Simulation summary

At the r2SCAN meta-GGA level, Pb substituting for Si at the (110) antiphase boundary in SiC (F-43m, No. 216) (after in-plane rigid-body translation from the ideal configuration, in the 0 charge state) shows a nearest-neighbour distance of Pb at the site closest to the fault plane of 2.15 Å, a d_NN(Pb) far from the fault of 2.15 Å and a ΔV_rel at a site remote from the fault plane of 12.3 Å^3.
At the r2SCAN meta-GGA level, Si-site Pb impurity at the Frank partial bounding an extrinsic stacking fault in Si (Fd-3m, No. 227) (Burgers vector 1/3⟨111⟩, line along ⟨110⟩, fault plane (111), core structure: 5/7 ring, with every atom fourfold, one defect per 15.4 Å of line) shows a Pb nearest-neighbour distance at the dislocation core (q = 0) of 2.62 Å, a Löwdin charge on Pb at the dislocation core in charge state 0 of 0.08 e, a core-centre distance of the minimum-energy site, charge 0 of 3.6 Å and an excess Voronoi volume of its most stable site in the clean dislocation core, for charge state 0 of 10.2 %.
At the r2SCAN meta-GGA level, interstitial Pb in amorphous Si3N4 (total cell charge +1, mean over cells of the lowest-energy site) (remark: this method missed its lab check; a learned potential made the glass; charge or spin leaves the guest in some cells; the guest binds to a flaw of the glass in some cells) shows a shortest Pb–X distance (X = any atom) of 2.42 Å.
At the r2SCAN meta-GGA level, interstitial Pb in amorphous Al2O3 (total cell charge +2, mean over cells of the lowest-energy site) (remark: this method missed its lab check; a learned potential made the glass) shows a shortest Pb–X distance (X = any atom) of 2.25 Å.
According to r2SCAN meta-GGA, an extra Pb atom in porous organosilicate glass (SiCOH) with two methyl groups to three Si (charge +2, mean over cells' lowest sites) (remark: this method missed its lab check; the glass is a bond-switching model) has a shortest Pb–X distance (X = any atom) of 2.46 Å.